CoMn2Pd (P4/mmm, no. 123) was studied in PBE (remark: doubtful), where its spin polarization near E_F equals 52.68 %. Cl2F4K2Re (P4/mmm, no. 123) (at p = 1.5 GPa) was studied in vdW-DF-cx, where its spin polarization near E_F equals -10.60 % and its maximum site-projected spin moment equals 2.407 μ_B. CoLaO2Te (Pmm2, no. 25) was studied in LDA+U, where its spin polarization near E_F equals -74.92 % and its maximum site-projected spin moment equals 2.364 μ_B. post-perovskite CaIrO3 (at p = 16 GPa) was studied in r2SCAN, where its spin polarization near E_F equals -57.46 %. Within r2SCAN+rVV10, LaMg2Ni9 (R-3m, no. 166) (remark: doubtful) is found to have a spin polarization near E_F of -43.95 %. CeSbSi2Ti2 (P4mm, no. 99) was studied in PBE, where its spin polarization near E_F equals 38.03 % and its maximum site-projected spin moment equals 0.560 μ_B. Within RPBE, MoO8Sb2Ta (I-4, no. 82) (remark: doubtful: the average over energy may be far from the value at the Fermi level itself, and can even change the other way) is found to have a spin polarization near E_F of 53.86 %. Ba2RuSnO6 (P4/mmm) (+1% biaxial strain in the (001) plane) was studied in LDA (remark: doubtful), where its spin polarization near E_F equals 2.15 % and its maximum site-projected spin moment equals 0.135 μ_B. Mn2Fe2CoNi3 (P4mm) (at 5 GPa) was studied in PBE (remark: doubtful), where its spin polarization near E_F equals -4.32 %. O4TiV (Cmmm, no. 65) (biaxially strained by +3% in the (001) plane) was studied in LDA, where its spin polarization near E_F equals 90.61 % and its maximum site-projected spin moment equals 0.886 μ_B. Within r2SCAN, CoF6Ti (Fm-3m, no. 225) (at the lattice parameters of CoZrF6) is found to have a spin polarization near E_F of -100 % and a maximum site-projected spin moment of 2.698 μ_B. Within PBEsol, CeH6La (R-3m, no. 166) (biaxially strained by -2.4% in the (11-20) plane) is found to have a spin polarization near E_F of 96.46 %, a maximum site-projected spin moment of 0.885 μ_B, an elastic strain energy of 6.860 meV/atom and an average in-plane stress (σ_xx + σ_yy)/2 (tensile > 0) of -4.291 GPa.